First-principles data

When a Ga atom (bonded to 5 O; 3.42 Å from the defect) at an O vacancy (charge 0; the missing O was bonded to 1 In, 1 Ga and 2 Zn; nearest metals Zn at 1.7 Å, Ga at 1.8 Å, Zn at 2.3 Å, In at 2.4 Å and Zn at 2.9 Å) in amorphous InGaZnO$_4$ generated with a cooling rate of 3 K/ps is calculated with LAK on r2SCAN geometries (remark: such values missed their lab check; a learned potential made the glass), the quadrupole coupling C_Q of ⁷¹Ga is -5.3 MHz.